Computed values

r2SCAN+U and HSE06 gives Fe2MoO4 in C2/m an electronic permittivity of 6.52, an ionic permittivity of 5.38, a refractive index of 2.55, a birefringence of 0.351, a reflectance below the gap of 0.191 and an electronic polarisability of 12.4 Å³ per formula unit. Experimentally, HgSe (F-43m) has an electronic permittivity of 12 and a refractive index of 3.46 (at 589 nm). HSE06 gives cinnabar-type mercury selenide an electronic permittivity of 9.27, a refractive index of 3.04, a birefringence of 0.339, a reflectance below the gap of 0.256 and an electronic polarisability of 9.15 Å³ per formula unit. HSE06 predicts that monoclinic LiClO4·H2O in C2/c has an electronic permittivity of 2.23, a refractive index of 1.49, a birefringence of 0.030, a reflectance below the gap of 0.039 and an electronic polarisability of 6.29 Å³ per formula unit. r2SCAN+U and PBEsol+U predicts that orthorhombic MnPt3O6 in Cmmm has an electronic permittivity of 13.5, an ionic permittivity of 4.65, a refractive index of 3.68, a birefringence of 0.988, a reflectance below the gap of 0.328 and an electronic polarisability of 22.0 Å³ per formula unit.